Simulation summary

RbGeSbBr6 (#149), (11-20)-oriented surface, 3.6 Å thick layer | PBEsol | ionization energy 6.08 eV